Computed values

Q: What does DFT-PBEsol give for LiHf$_{2}$N$_{3}$ in P-3m1 (remark: without LO-TO splitting)?
A: The highest Γ-point phonon frequency is 651 cm-1.

Task: estimate the DFT-PBEsol result for silver hexafluorotantalate (AgTaF$_{6}$) in R-3m.
Answer: lowest zone-centre optic mode frequency (negative when imaginary) -36.46 cm-1, mean electronic dielectric constant ε$_{∞}$ 2.671, directionally averaged long-wavelength refractive index 1.634 and extraordinary minus ordinary refractive index 0.003

Task: estimate the PET-OMAD-S (machine-learned potential) result for B$_{2}$NP in P-4m2 (at a pressure of 6 GPa).
Answer: lattice thermal conductivity at 300 K, averaged over x, y and z 114.5 W/(m·K), lattice thermal conductivity κ$_{⊥}$ (normal to c) at 300 K 117.0 W/(m·K), phonon thermal conductivity along the c-axis at 300 K 109.5 W/(m·K) and κ$_{l}$,avg (300 K, no isotope scattering) 122.4 W/(m·K)

Task: estimate the DFT-PBEsol result for Au$_{4}$Si in I-42m (-1.5% strain applied along the [110] axis) (remark: without LO-TO splitting).
Answer: highest Γ-point phonon frequency 331 cm-1

Task: estimate the DFT-r2SCAN result for Pd$_{7}$Co in Fm-3m.
Answer: electronic DOS in a window of about ±0.2 eV centered on the Fermi energy 0.928 states/eV per atom, spin polarisation in the vicinity of the Fermi level -60.61 % and maximum spin magnetic moment on a single atom 2.394 μB

Q: What does rSCAN give for PbF4 in I41/amd?
A: The calculated bandgap energy is 2.3 eV.

Q: What does DFT-r2SCAN give for Ga$_{2}$Al$_{2}$P$_{3}$Sb in C2?
A: The calculated bandgap energy is 1.4 eV.

Task: estimate the r2SCAN+D3(BJ) result for MgZn$_{5}$Se$_{6}$ in Cm.
Answer: volume 23 A^3/atom

Task: estimate the DFT (LDA) result for LaRhAl$_{4}$Si$_{2}$ in P4/mmm.
Answer: volume 18 A^3/atom

Q: What does DFT-r2SCAN give for SnSi2 in I41/amd (-1.5% biaxial strain in the (001) plane)?
A: The lattice strain Δd/d$_{0}$ of the (001) planes is 1.143 %.

Q: What does PBEsol on HSE06 bands + SOC give for RbNaMg$_{2}$P$_{2}$ in P4mm?
A: The spherically averaged electron mobility μ$_{n}$ (300 K) is 155.3 cm2/V·s, the basal-plane electron mobility at 300 K is 173.4 cm2/V·s and the c-axis electron mobility at 300 K is 119.1 cm2/V·s.

Task: estimate the DFT (LDA) result for LuLaC$_{2}$ in R-3m.
Answer: calculated bandgap energy 0.0 eV

Q: What does DFT-HSE06 give for Mg$_{2}$CdZnO$_{4}$ in I-42m (ε$_{biax}$ = +2.4% in the (001) plane)?
A: The calculated bandgap energy is 3.0 eV.

Q: What does DFT-HSE06 give for CdHg$_{4}$Zn$_{3}$S$_{8}$ in R3m?
A: The calculated bandgap energy is 1.2 eV.

Task: estimate the DFT-HSE06 result for CsCaAs in P4/nmm.
Answer: calculated direct band gap 2.401 eV

Task: estimate the DFT-r2SCAN result for LaScNi$_{2}$Sn$_{2}$ in P-3m1 (at a pressure of 1 GPa) (remark: without LO-TO splitting).
Answer: highest Γ-point phonon frequency 232 cm-1